r2SCAN+rVV10 run on strontium zirconium niobium nitride (Sr3Zr2NbN6) (C2/m) finished: magnetic moment = 0.00 μB/atom
r²SCAN run on KSn2I4Br (P21/c) finished: magnetic moment = 0.00 μB/atom
r2SCAN+rVV10 run on sodium lithium germanide (NaLiGe) (R-3m) finished: magnetic moment = 0.00 μB/atom
PBEsol run on beta-Nb2N finished: magnetic moment = 0.00 μB/atom
r²SCAN run on LiZrTiTaC2S2 (P63mc) finished: magnetic moment = 0.00 μB/atom
r2SCAN+rVV10 run on bismuth palladium telluride (BiPdTe) (P63/mmc) finished: magnetic moment = 0.00 μB/atom
r²SCAN run on La5Si2IF (C2/c) finished: magnetic moment = 0.00 μB/atom
HSE06 run on ZnGa4GeSi3O15 (P21/m) finished: magnetic moment = 0.00 μB/atom
HSE06+D3 run on InSbS3 (Pnma) finished: magnetic moment = 0.00 μB/atom
PBEsol run on Hf3Zr2TaC4N2 (Pmma) finished: magnetic moment = 0.00 μB/atom
r2SCAN+U run on barium copper oxide (BaCu2O4) (P4/mnc) finished: magnetic moment = 0.00 μB/atom
r²SCAN run on Hf2BAsO8 (C2) finished: magnetic moment = 0.00 μB/atom
HSE06 run on La2HfTaO7F (P-1) finished: magnetic moment = 0.00 μB/atom
HSE06+D3 run on cesium lithium aluminum arsenide (Cs2LiAlAs2) (Ibam) finished: magnetic moment = 0.00 μB/atom
r2SCANh run on calcium tin oxide (Ca6SnO8) (Fm-3m) finished: magnetic moment = 0.00 μB/atom
r²SCAN run on ZrAl12 intermetallic (R-3) finished: magnetic moment = 0.00 μB/atom
r²SCAN run on zirconium cadmium boride (Zr3CdB4) (P-6m2) finished: magnetic moment = 0.00 μB/atom
r2SCAN+rVV10 run on Ni2Pt4AgAu3 intermetallic (C2/m) (remark: the magnetic order is undecided) finished: magnetic moment = 0.00 μB/atom
r²SCAN run on actinium technetium germanide (AcTcGe3) (Pm-3n) finished: magnetic moment = 0.00 μB/atom
r²SCAN run on cerium yttrium oxide (Ce3Y5O13) (R-3) (remark: the magnetic order is undecided) finished: magnetic moment = 0.05 μB/atom
r²SCAN run on yttrium silicide (Y2Si3) (Cmcm) finished: magnetic moment = 0.00 μB/atom
HSE06 run on Y2SiO4Se (Pbcm) finished: magnetic moment = 0.00 μB/atom
PBEsol run on Os2GeSi2 (Pbcn) finished: magnetic moment = 0.00 μB/atom
r2SCAN+rVV10 run on GeS2 (Fd-3m) finished: magnetic moment = 0.00 μB/atom